Relaxed structures from a DFT study of interstitial O near the interface of SiO2 on Si0.5Ge0.5(001) strained to Si

They can include metastable forms and reference structures, such as a clean host or a free molecule. Learned potentials proposed many of the starting structures, and made any amorphous part.

A periodic cell (Ge88H12O139Si178, charge -1, net moment 1 μB), relaxed in HSE06:
417
Lattice="10.8886 10.8886 0 -10.8886 10.8886 0 0.5626 0.159 30.5215" pbc="T T T"
O -8.043 8.178 0.158
O 2.859 8.157 0.172
O -2.534 2.69 0.301
O -2.518 13.562 0.278
Si 1.7 7.073 0.609
Si -6.956 9.323 0.64
Si 3.936 9.32 0.637
Si 1.664 18.004 0.608
Si -1.741 9.106 0.748
Si -9.566 12.123 0.707
Si 1.329 12.066 0.703
Si -6.465 14.991 0.661
Si 4.365 15.165 0.687
Si -3.381 7.347 0.79
Si 9.125 9.142 0.764
Si -3.595 12.418 0.773
Si 7.254 12.46 0.809
Si -1.438 14.679 0.831
Si -3.378 18.24 0.768
Si -1.451 3.79 0.87
Si 2.824 5.384 1.876
Ge 5.624 8.22 1.942
Si 2.797 16.378 1.941
Si -2.583 5.498 2.034
Ge -5.266 8.236 1.956
Ge 0.135 8.22 1.977
Si 2.806 10.846 2.037
Si -8.079 10.88 2.019
Ge 5.667 13.718 2.049
Si -2.57 16.387 2.007
Ge 0.112 19.149 1.984
Si -2.582 10.821 2.126
Si 8.264 10.845 2.148
Ge 0.147 13.534 2.135
Ge -5.162 13.645 2.082
Ge 0.104 2.619 2.182
Ge 4.214 6.762 3.313
Si 1.543 4.069 3.387
Ge -6.678 6.82 3.363
Ge -1.176 6.793 3.45
Si 1.486 9.53 3.449
Si -9.401 9.56 3.442
Ge -6.673 12.262 3.389
Ge 4.2 12.284 3.367
Si 1.544 14.981 3.395
Ge -1.177 17.684 3.441
Si -3.898 4.162 3.48
Si 6.873 9.546 3.486
Si -3.995 9.56 3.483
Ge -1.231 12.176 3.542
Si -3.862 15.04 3.471
Ge 9.617 12.164 3.583
Ge -5.334 5.449 4.85
Ge 0.183 5.383 4.846
Si -8.02 8.206 4.784
Si -2.585 8.196 4.806
Si 2.877 8.16 4.758
Si -8.005 13.651 4.805
Si 2.878 13.658 4.803
Ge -5.323 16.318 4.831
Si -2.59 19.081 4.803
Si -2.588 2.772 4.864
Ge 0.15 10.812 4.928
Ge -5.344 10.89 4.882
Ge 5.527 10.899 4.864
Si -2.553 13.654 4.852
Ge 0.177 16.284 4.851
Ge 0.146 21.703 4.94
Ge -3.911 6.825 6.237
Ge 1.574 6.794 6.222
Si -6.727 9.526 6.241
Si 4.154 9.512 6.214
Ge -9.338 12.265 6.24
Ge -3.91 12.277 6.246
Ge 1.55 12.264 6.234
Si -6.689 14.975 6.234
Si 4.19 14.98 6.238
Ge -3.912 17.702 6.23
Ge 1.571 17.696 6.224
Si -1.228 4.07 6.251
Si -1.277 9.494 6.271
Ge 6.957 12.271 6.251
Si -1.219 14.959 6.256
Si -1.28 20.375 6.273
Si -2.579 5.407 7.624
Ge -5.314 8.211 7.644
Ge 0.146 8.162 7.628
Ge 5.572 8.21 7.628
Si 2.847 10.847 7.632
Si -8.04 10.858 7.648
Si 8.291 10.86 7.649
Ge -5.299 13.658 7.647
Ge 5.577 13.658 7.649
Si -2.578 16.291 7.626
Ge 0.142 19.052 7.638
Ge 0.149 2.74 7.663
Si 2.88 5.412 7.654
Si -2.591 10.863 7.654
Ge 0.156 13.628 7.666
Si 2.875 16.308 7.656
Si 1.549 4.069 9.049
Ge -1.237 6.77 9.032
Si 1.512 9.515 9.032
Si 6.95 9.537 9.048
Ge 4.182 12.247 9.017
Ge -6.696 12.253 9.023
Si 6.987 14.973 9.043
Ge -1.237 17.654 9.038
Si 1.512 20.404 9.038
Ge 4.207 6.81 9.064
Si -3.934 9.542 9.054
Ge -1.252 12.238 9.072
Ge 9.632 12.236 9.067
Si -3.897 14.972 9.05
Si 1.55 14.96 9.053
Ge 4.207 17.696 9.07
Ge 0.152 5.38 10.444
Si -2.589 8.165 10.401
Si 2.845 8.204 10.45
Si 8.295 8.162 10.399
Ge -5.324 10.89 10.449
Ge 5.56 10.889 10.443
Si -8.003 13.628 10.449
Ge 0.146 10.832 10.466
Si -2.587 13.638 10.477
Si 2.884 13.626 10.451
Si 8.295 13.64 10.468
Ge -5.273 16.3 10.461
Ge 0.155 16.268 10.453
Ge 5.615 16.294 10.462
Si 2.848 19.092 10.455
Ge 0.141 21.721 10.464
Ge 1.541 6.769 11.844
Si -1.282 9.478 11.81
Si 9.6 9.477 11.808
Si -6.721 9.57 11.841
Si 4.163 9.572 11.838
Ge -9.323 12.226 11.844
Si -1.23 4.064 11.862
Ge -3.876 6.796 11.863
Ge 1.566 12.227 11.851
Ge -3.965 12.28 11.886
Ge 6.917 12.285 11.877
Si -6.66 14.957 11.852
Si -1.224 14.952 11.872
Si 4.228 14.952 11.857
Ge -3.879 17.688 11.869
Ge 1.548 17.657 11.854
Ge 0.169 2.711 13.233
Si 2.915 5.399 13.242
Ge 0.072 8.109 13.209
Ge -5.313 8.227 13.177
Ge 5.568 8.234 13.179
Si -2.648 10.793 13.179
Si 8.23 10.798 13.168
Ge 0.177 13.602 13.249
Ge 0.072 19.001 13.207
Si -2.542 5.4 13.28
Si -8.02 10.874 13.315
Si 2.872 10.876 13.32
Si -2.54 16.289 13.283
Si 2.926 16.286 13.255
Ge -5.332 13.674 13.367
Ge 5.553 13.67 13.374
Si 1.473 9.432 14.55
Ge -1.269 12.13 14.513
Ge 9.614 12.129 14.499
Si 1.587 4.048 14.613
Ge 4.254 6.842 14.609
Si -3.97 9.507 14.639
Si 6.904 9.532 14.637
Si 1.599 14.939 14.632
Ge 4.269 17.733 14.624
Si 1.468 20.326 14.551
Si -3.865 15.019 14.729
Si 7.021 15.022 14.729
Ge -1.242 17.656 14.749
Ge -1.245 6.763 14.751
Ge -6.719 12.266 14.812
Ge 4.171 12.264 14.829
Si 0.064 10.703 15.86
Si 0.055 21.601 15.857
Si 2.809 8.158 15.974
Si 8.248 8.23 16.037
Si -2.515 13.533 15.967
Si 8.371 13.533 15.951
Si 2.806 19.048 15.971
Ge 0.252 5.357 16.056
Ge -5.06 5.706 16.112
Ge 5.808 5.701 16.086
Si -2.636 8.209 16.069
Ge -5.265 10.845 16.139
Ge 0.255 16.252 16.064
Si 3.006 2.98 16.184
Ge 5.619 10.853 16.178
Si 3.02 13.87 16.21
O -9.807 11.745 16.6
O 1.106 11.723 16.602
Si -0.806 3.593 17.218
Si -0.783 14.469 17.217
Si 4.225 4.578 17.319
Si -1.446 9.719 17.339
Si 9.425 9.733 17.329
Si 4.24 15.478 17.342
Si 1.833 6.552 17.367
Si -6.889 9.584 17.36
Si 3.998 9.563 17.39
Si -3.576 12.004 17.382
Si 7.316 12.038 17.404
Si 1.834 17.448 17.378
Si 0.809 1.999 17.717
O 2.296 2.658 17.678
Ge 6.937 7.167 17.713
Si 0.821 12.867 17.712
O 2.307 13.527 17.699
Ge -3.932 7.156 17.785
O 3.075 5.616 17.88
O -2.463 10.901 17.875
O 8.424 10.922 17.881
O 3.076 16.509 17.889
H -7.792 10.555 18.035
H 3.085 10.527 18.061
H -1.231 4.013 18.563
O -5.896 14.79 18.58
O 5.032 14.844 18.611
H -1.152 14.867 18.586
O -0.904 19.803 18.629
O 1.107 7.168 18.682
O -0.885 8.92 18.654
O -4.136 12.803 18.682
O 6.813 12.886 18.701
O 1.108 18.073 18.689
Si -5.532 8.533 18.897
Si 5.38 8.53 18.927
O 0.362 1.256 19.073
O 0.339 12.119 19.059
O -3.329 15.264 19.197
Si -4.575 14.226 19.308
O -3.326 4.454 19.402
Si -0.236 7.647 19.427
Si 6.333 14.277 19.373
O -1.295 17.255 19.379
Si -0.269 18.522 19.4
O -1.279 6.398 19.485
Si -2.872 16.814 19.481
Si -2.855 5.995 19.672
O -4.908 9.816 19.727
O 5.967 9.849 19.726
O -6.12 7.52 20.048
O 4.881 7.502 20.104
Si 0.062 12.142 20.647
Si 0.07 1.253 20.659
O -5.006 13.976 20.829
O 0.207 8.146 20.896
O 5.86 13.995 20.872
O 0.113 19.011 20.887
O -1.526 12.082 21.014
O 9.371 12.108 21.003
O -3.247 17.035 21.03
O 0.721 2.603 21.232
Si -5.213 10.398 21.213
Si 5.674 10.435 21.218
O -10.184 10.756 21.226
O 0.726 10.785 21.246
O -6.21 11.662 21.23
O 4.652 11.684 21.248
O 0.698 13.508 21.188
O -3.116 6.261 21.261
O -7.585 13.862 21.462
O 3.281 13.872 21.508
Si -6.294 7.667 21.658
Si 4.706 7.677 21.717
Si -6.139 13.214 21.693
Si 4.731 13.228 21.73
O -3.821 10.902 21.835
O 7.059 10.98 21.803
Si 0.014 20.311 21.849
Si 0.07 9.435 21.86
O 1.626 15.864 21.949
O 1.681 4.975 21.961
O 3.184 7.251 22.049
O -5.917 9.198 22.05
O 3.073 18.162 22.017
Si 1.858 3.351 22.09
O 4.995 9.233 22.066
O -1.518 9.691 22.069
O 9.329 9.726 22.072
Si -2.263 11.126 22.109
Si 8.615 11.177 22.113
Si 1.815 14.245 22.085
O -5.324 6.677 22.472
O 5.727 6.772 22.574
Si -3.741 16.881 22.56
Si -3.849 6.072 22.703
Si 2.432 6.084 22.875
Si 2.363 16.979 22.862
O -3.956 15.351 23.048
O -3.904 4.523 23.18
O -5.677 13.357 23.235
O 0.735 20.02 23.245
O 0.782 9.155 23.266
O 5.223 13.389 23.259
O 8.785 11.862 23.545
O -2.613 17.497 23.508
O 1.664 2.812 23.593
O -2.09 11.773 23.568
O 1.571 13.697 23.578
O 3.523 16.17 23.646
O 3.566 5.265 23.677
O -3.146 6.928 23.884
O 1.43 6.728 23.955
O 1.373 17.605 23.959
Si -4.684 14.333 24.069
Si 6.22 14.326 24.13
H 2.087 3.254 24.334
H 1.99 14.122 24.33
Si 0.693 8.072 24.458
Si 0.696 18.981 24.478
O -0.832 7.698 24.748
O -3.655 13.403 24.886
Si 8.148 12.035 25.026
Si -2.762 12.069 24.998
O 7.214 13.373 24.954
Si -2.252 18.014 25.007
O -0.782 18.665 24.955
Si 4.015 5.131 25.215
Si -2.271 7.198 25.217
O -5.505 15.173 25.178
O 5.336 15.172 25.194
Si 3.953 15.99 25.181
O 7.535 8.19 25.386
O -3.668 10.788 25.438
O 7.376 10.712 25.465
O 1.514 19.621 25.695
O 1.34 8.683 25.78
O 2.73 15.116 25.799
O 2.81 4.252 25.87
O 4.202 6.568 25.89
O 4.12 17.423 25.89
O -1.56 12.339 26.038
O 9.411 12.391 25.978
O -2.149 16.687 25.974
O -2.137 5.811 26.051
O -2.897 8.36 26.167
O -5.419 8.824 26.21
Si -3.976 9.542 26.429
H 2.88 10.581 26.424
O 5.512 8.865 26.529
Si 7.095 9.438 26.528
H -7.983 10.676 26.489
O 0.811 2.723 26.676
O 0.746 13.61 26.664
Si -6.306 7.67 26.943
Si -8.691 9.476 26.946
Si 4.594 7.672 27.032
Si 2.159 9.424 26.962
Si -0.681 2.251 27.139
Si 2.084 3.587 27.148
Si 2.004 14.513 27.108
Si -0.737 13.151 27.159
O 8.318 8.751 27.416
O -1.484 3.618 27.524
Si -1.889 5.187 27.524
O -1.53 14.527 27.499
Si -1.917 16.121 27.46
O 3.195 8.324 27.563
O -7.607 8.409 27.559
O -3.954 10.16 27.935
O 6.821 10.503 27.854
O -7.729 13.516 27.873
O 3.08 13.604 27.877
O -5.546 15.026 27.965
O 5.256 15.152 27.99
O 1.093 20.808 28.046
O 1.657 4.773 28.145
O -5.42 6.915 28.079
O 1.098 9.96 28.075
O 1.597 15.746 28.051
O -0.675 6.038 28.215
O 5.317 6.796 28.202
O -0.717 16.957 28.193
O -5.48 12.33 28.273
O -3.277 16.287 28.309
O -0.484 1.195 28.359
O -3.259 5.365 28.358
O -0.524 12.087 28.378
O 5.285 12.512 28.512
Si -6.278 13.706 28.549
Si 4.48 13.871 28.625
Si -4.834 5.516 28.651
Si -4.84 16.328 28.652
Si -4.702 11.111 29.009
Si 6.111 11.223 29.038
Si 0.561 16.465 29.049
Si 0.601 5.537 29.085
Si 0.124 10.765 29.076
Si 11.044 10.763 29.056
O -0.989 9.742 29.688
O 9.936 9.79 29.73
O 1.414 6.725 29.818
O -5.763 10.212 29.842
O 1.396 17.622 29.817
H -3.104 7.265 29.883
O 5.082 10.245 29.855
H -3.099 18.153 29.862
O -3.62 11.796 29.989
O 7.206 11.823 30.075
O -6.433 13.996 30.137
O 0.014 15.382 30.107
O 0.019 4.495 30.161
H 2.53 13.012 30.182
O 4.204 14.3 30.164
H 2.478 2.329 30.279
O -9.866 11.22 30.344
O -5.027 16.193 30.267
O 5.816 16.346 30.264
O 0.904 11.196 30.425

A periodic cell (Ge88H12O139Si178, charge -2), relaxed in HSE06:
417
Lattice="10.8886 10.8886 0 -10.8886 10.8886 0 0.5626 0.159 30.5215" pbc="T T T"
O 2.865 8.144 0.18
O -8.018 8.161 0.165
O -2.531 2.666 0.288
O -2.508 13.553 0.282
Si 1.696 7.058 0.592
Si -6.949 9.327 0.64
Si -6.5 15.021 0.619
Si 4.408 15.031 0.643
Si 1.715 17.963 0.617
Si 3.931 9.302 0.664
Si -9.565 12.087 0.694
Si 1.319 12.078 0.722
Si -3.384 7.324 0.784
Si -1.749 9.09 0.755
Si -3.599 12.415 0.766
Si 7.28 12.406 0.769
Si -3.382 18.217 0.792
Si -1.743 19.973 0.767
Si -1.467 3.778 0.883
Si -1.425 14.65 0.867
Si 2.809 5.382 1.878
Ge -5.264 8.221 1.944
Si 2.829 16.288 1.892
Si -2.599 5.479 2.043
Ge 0.13 8.202 1.964
Ge 5.623 8.205 1.962
Si 2.799 10.843 2.04
Si -8.08 10.866 2.025
Ge -5.185 13.658 2.036
Si -2.568 16.365 2.018
Ge 0.14 19.1 1.981
Si -2.596 10.812 2.122
Si 8.287 10.806 2.128
Ge 5.703 13.647 2.051
Ge 0.115 2.608 2.161
Ge 0.13 13.497 2.187
Ge 4.202 6.749 3.32
Ge -6.674 6.771 3.322
Si 1.537 4.062 3.383
Ge -1.178 6.779 3.441
Si -9.398 9.537 3.438
Si 1.477 9.517 3.441
Ge -6.673 12.268 3.37
Ge 4.206 12.258 3.377
Si 1.551 14.96 3.394
Ge -1.172 17.666 3.447
Si -3.896 4.13 3.48
Si -4.002 9.546 3.476
Si 6.882 9.539 3.488
Si -3.879 15.021 3.461
Ge -1.257 12.142 3.568
Ge 9.628 12.147 3.561
Ge 0.18 5.377 4.843
Si -8.012 8.169 4.757
Si -2.583 8.188 4.793
Si 2.871 8.157 4.757
Si -8.006 13.646 4.796
Si 2.885 13.644 4.803
Ge -5.325 16.309 4.829
Ge 5.552 16.312 4.833
Si -2.583 19.073 4.805
Si -2.575 2.753 4.855
Ge 0.147 10.789 4.933
Ge -5.348 10.887 4.865
Ge 5.536 10.886 4.874
Si -2.572 13.641 4.853
Ge 0.187 16.268 4.852
Ge 0.147 21.687 4.93
Si -1.228 4.063 6.244
Ge -3.912 6.81 6.207
Ge 1.567 6.792 6.22
Si -6.725 9.507 6.213
Si 4.153 9.504 6.216
Ge -9.34 12.258 6.226
Ge -3.921 12.266 6.248
Ge 1.548 12.252 6.226
Si -1.222 14.945 6.247
Si -6.695 14.969 6.232
Si 4.191 14.972 6.237
Ge -3.913 17.696 6.226
Ge 1.576 17.687 6.221
Si -1.282 9.478 6.271
Ge 6.964 12.271 6.253
Si -1.277 20.372 6.274
Si -2.585 5.408 7.606
Si 2.877 5.413 7.65
Ge -5.304 8.198 7.617
Ge 0.142 8.158 7.633
Ge 5.572 8.205 7.628
Si -8.037 10.845 7.621
Si 2.846 10.846 7.63
Si -2.591 10.855 7.649
Ge -5.305 13.652 7.644
Si -2.575 16.285 7.616
Ge 0.15 19.05 7.633
Ge 0.151 2.74 7.653
Si 8.296 10.863 7.651
Ge 0.157 13.619 7.658
Ge 5.583 13.663 7.651
Si 2.881 16.303 7.654
Si 1.541 4.074 9.041
Ge -1.253 6.768 9.023
Si -3.932 9.525 9.038
Si 1.507 9.518 9.031
Si 6.948 9.543 9.042
Ge -6.705 12.242 9.007
Ge 4.182 12.25 9.01
Si -3.899 14.97 9.04
Si 1.554 14.954 9.042
Si 6.986 14.995 9.04
Ge -1.235 17.652 9.027
Si 1.522 20.409 9.027
Ge 4.2 6.811 9.063
Ge -1.249 12.23 9.065
Ge 9.633 12.249 9.067
Ge 4.22 17.697 9.057
Ge 0.137 5.391 10.432
Si -2.585 8.168 10.406
Si 2.841 8.214 10.45
Si 8.301 8.17 10.383
Ge -5.33 10.868 10.419
Ge 5.557 10.898 10.437
Si -8.009 13.627 10.429
Si 2.889 13.63 10.449
Ge -5.274 16.301 10.45
Ge 0.164 16.269 10.436
Si 2.869 19.099 10.438
Ge 0.157 21.737 10.45
Ge 0.147 10.836 10.474
Si -2.587 13.633 10.461
Si 8.298 13.671 10.459
Ge 5.617 16.311 10.477
Si 4.215 4.068 11.828
Ge 1.512 6.787 11.831
Si -1.276 9.477 11.825
Si 9.615 9.495 11.778
Si -6.719 9.579 11.847
Si 4.159 9.586 11.837
Ge -9.32 12.243 11.848
Ge -3.972 12.253 11.842
Ge 6.908 12.325 11.849
Si -1.217 14.951 11.848
Ge -3.883 17.703 11.846
Ge 1.573 17.662 11.821
Si -1.231 4.087 11.87
Ge -3.882 6.827 11.885
Ge 1.577 12.23 11.854
Si 4.229 14.958 11.864
Si 8.243 10.847 13.103
Ge 0.18 2.739 13.239
Si 2.882 5.406 13.199
Ge 0.098 8.144 13.248
Ge 5.57 8.248 13.164
Ge -5.314 8.265 13.217
Si -2.663 10.794 13.171
Ge 0.183 13.611 13.238
Si -2.532 16.299 13.236
Ge 0.112 19.021 13.154
Si -2.538 5.433 13.292
Si -8.012 10.892 13.323
Si 2.877 10.888 13.341
Ge -5.349 13.63 13.303
Si 2.923 16.299 13.256
Ge 5.541 13.67 13.39
Ge 4.187 6.863 14.543
Ge -1.265 12.124 14.482
Ge 9.616 12.15 14.476
Si 1.47 20.344 14.546
Si 1.591 4.079 14.63
Si 1.516 9.448 14.618
Si 6.916 9.608 14.557
Si 1.595 14.95 14.635
Si -3.875 14.969 14.607
Ge 4.259 17.748 14.637
Si -3.985 9.571 14.693
Si 7.022 15.034 14.719
Ge -1.207 17.683 14.667
Ge -1.247 6.805 14.771
Ge -6.724 12.293 14.834
Ge 4.178 12.252 14.874
Si 10.934 10.732 15.844
Ge 5.735 5.607 15.871
Si 8.294 8.298 15.872
Si 0.059 10.736 15.877
Si -2.508 13.558 15.894
Si 8.381 13.553 15.935
Si 2.914 8.219 16.042
Ge 0.243 16.287 16.041
Si 2.802 19.077 15.987
Ge 0.267 5.408 16.069
Ge -5.069 5.7 16.11
Si -2.639 8.262 16.098
Si 3.002 3.007 16.227
Ge 5.629 10.812 16.191
Ge -5.258 10.938 16.229
Si 2.994 13.875 16.233
O 1.051 0.868 16.626
O 1.032 11.843 16.585
Si -0.806 3.63 17.203
Si -0.864 14.557 17.211
Si 4.241 4.621 17.326
Ge 6.922 7.09 17.278
Si 9.414 9.744 17.296
Si 1.857 6.619 17.373
Si -6.889 9.606 17.388
Si -1.468 9.794 17.382
Si 7.313 12.048 17.366
Si -3.54 12.165 17.448
Si 4.226 15.486 17.356
Si 1.815 17.466 17.382
Si 4.242 9.421 17.568
Si 0.783 2.017 17.738
O 2.278 2.659 17.703
Si 0.749 12.948 17.736
O 2.242 13.599 17.719
Ge -3.935 7.151 17.774
O 3.076 5.644 17.87
O 8.43 10.941 17.852
O -2.462 11.006 17.913
O 3.068 16.535 17.885
H 3.26 10.442 18.077
H -7.809 10.542 18.088
H -1.266 4.047 18.538
H -1.405 15.003 18.511
O -5.828 14.938 18.601
O 5.022 14.876 18.637
O -0.872 19.845 18.59
O 1.086 7.219 18.676
O -0.914 8.972 18.688
O 6.817 12.918 18.655
O -3.917 13.137 18.705
O 1.06 18.042 18.696
Si -5.526 8.519 18.901
O 0.316 1.305 19.105
O 0.281 12.15 19.059
Si 5.798 8.288 19.151
Si -2.983 17.216 19.24
O -3.341 4.468 19.441
Si -0.248 7.689 19.439
Si 6.328 14.277 19.373
Si -4.526 14.472 19.434
Si -0.281 18.583 19.421
O -1.291 6.433 19.487
O -1.373 17.39 19.532
O -3.453 15.681 19.608
Si -2.861 6.013 19.674
O -4.866 9.79 19.72
O 6.017 9.837 19.766
O 7.15 7.555 19.989
O -6.1 7.51 20.069
O 4.645 7.535 20.07
Si 0.074 1.311 20.702
Si 0.035 12.155 20.653
O 0.174 8.173 20.92
O 5.858 13.933 20.86
O -5.022 14.031 20.885
O 0.201 19.102 20.871
O -1.545 12.107 21.043
O -6.197 11.679 21.105
O 9.38 12.144 21.093
Si -5.212 10.412 21.182
O 0.693 13.516 21.18
O 0.732 2.655 21.258
O -3.132 6.307 21.26
Si 5.712 10.364 21.259
O -10.149 10.829 21.271
O 0.704 10.802 21.251
O 4.671 11.611 21.324
O 3.284 13.817 21.511
O -7.574 13.846 21.553
Si 4.662 7.619 21.686
Si -6.287 7.69 21.674
Si -6.124 13.191 21.706
Si 4.737 13.17 21.733
O -3.834 10.902 21.837
Si 0.055 9.459 21.891
O 7.073 10.969 21.883
O 1.655 15.855 21.909
Si 0.071 20.365 21.864
O 1.698 5.003 21.961
O -5.949 9.236 22.032
O 3.085 18.165 22.033
Si 1.868 3.388 22.147
O 3.14 7.306 22.146
O 5.085 9.141 22.116
O -1.529 9.729 22.123
O 9.384 9.739 22.108
Si -2.287 11.157 22.138
Si 1.824 14.233 22.069
Si 8.628 11.164 22.159
O 5.704 6.59 22.363
O -5.305 6.744 22.533
Si -3.83 6.116 22.714
Si 2.355 16.972 22.842
Si 2.404 6.102 22.929
O -3.912 4.557 23.166
O -5.604 13.133 23.229
O 0.759 9.194 23.306
O 5.224 13.402 23.262
O 0.794 20.047 23.264
O -4.13 15.332 23.515
O -2.149 11.835 23.589
O 8.781 11.782 23.637
O 1.558 13.714 23.57
O 3.494 16.155 23.65
O 1.632 2.886 23.651
Si -4.477 16.918 23.702
O 3.509 5.299 23.75
O 1.315 6.731 23.943
O -3.072 6.932 23.891
O 1.333 17.587 23.923
O -3.132 17.796 23.978
Si 6.211 14.362 24.108
Si -4.876 14.115 24.3
H 1.996 14.126 24.319
H 2.04 3.373 24.39
Si 0.674 18.966 24.45
Si 0.701 8.103 24.497
O -0.848 18.688 24.825
O -0.828 7.819 24.898
O 7.213 13.418 24.945
O 5.506 6.14 25.01
Si -2.778 11.995 25.06
Si 8.077 12.05 25.054
O -3.791 13.23 25.115
O 5.334 15.198 25.185
Si 3.93 15.977 25.179
Si 4.054 5.193 25.299
Si -2.238 7.174 25.26
Si -2.27 18.125 25.293
O -3.564 10.621 25.442
O -5.95 14.659 25.351
O 7.141 10.78 25.474
O 1.428 19.525 25.749
O 2.611 4.292 25.788
O 1.461 8.688 25.78
O 2.74 15.07 25.818
O 4.06 17.41 25.89
O -2.069 5.742 26.013
O -1.544 12.301 26.064
O 9.277 12.297 26.108
O -2.06 16.733 26.111
O -5.443 8.783 26.249
O 5.403 8.751 26.233
O 3.631 6.437 26.348
O -2.957 8.21 26.29
O 7.971 8.38 26.252
H -8.029 10.61 26.425
H 2.804 10.721 26.403
Si -3.977 9.455 26.478
Si 6.825 9.507 26.45
O 0.77 2.619 26.7
O 0.769 13.55 26.701
Si -8.725 9.429 26.943
Si -6.343 7.631 26.959
Si 4.477 7.631 27.023
Si 2.182 9.517 26.965
Si 2.044 3.568 27.071
Si 2.044 14.436 27.128
Si -0.714 2.2 27.185
Si -0.729 13.116 27.183
Si -1.865 5.159 27.508
O -1.503 14.502 27.538
O -1.499 3.581 27.555
O -7.638 8.378 27.576
Si -1.878 16.086 27.567
O 3.306 8.582 27.672
O -7.706 13.533 27.78
O 3.147 13.511 27.853
O 5.33 15.04 27.947
O -3.985 10.149 27.952
O 6.852 10.145 27.953
O -5.524 15.095 27.965
O -5.481 6.827 28.081
O 5.452 6.909 28.136
O 1.066 9.992 28.052
O 1.646 15.65 28.103
O 1.083 20.798 28.054
O 1.608 4.651 28.193
O -0.667 6.019 28.207
O -3.253 5.372 28.312
O -5.458 12.378 28.278
O 5.392 12.355 28.308
O -0.669 16.913 28.295
O 10.358 12.037 28.419
O -0.549 12.091 28.432
O -3.24 16.28 28.4
Si 4.585 13.726 28.545
Si -6.285 13.758 28.485
Si 6.062 16.333 28.616
Si -4.829 16.393 28.648
Si -4.718 11.136 29.005
Si 6.154 11.115 29.026
Si 0.606 5.51 29.08
Si 11.032 10.723 29.085
Si 0.12 10.763 29.093
Si 0.631 16.398 29.103
O -0.983 9.732 29.702
O 9.928 9.706 29.712
O 1.447 6.705 29.782
O -5.79 10.25 29.845
O 1.468 17.579 29.817
H -3.107 7.232 29.879
O 5.096 10.25 29.893
H -3.11 18.152 29.884
O -3.612 11.786 29.985
O 7.269 11.786 29.983
O -6.481 14.056 30.08
O 4.394 14.061 30.12
H 2.482 2.227 30.206
O -0.013 4.544 30.206
H 2.487 13.095 30.232
O 0.089 15.331 30.177
O 5.82 16.246 30.225
O -5.092 16.28 30.258
O -9.91 11.158 30.398
O 0.932 11.189 30.425
